DFT results

compound; symmetry; theory; average volume per atom [Å³ per atom]
Mg4I5Br3; Cm; r2SCAN+D3(BJ); 31.7